- TiCo [Pm-3m]: HSE12s (remark: doubtful) calculated band gap 0.00 eV; vs experimental value: band gap = 0 eV (a metal, no gap)
- B2 VRu [Pm-3m]: DFT (PBEsol) density of states within about 0.4 eV of the Fermi level 1.650 states/eV per atom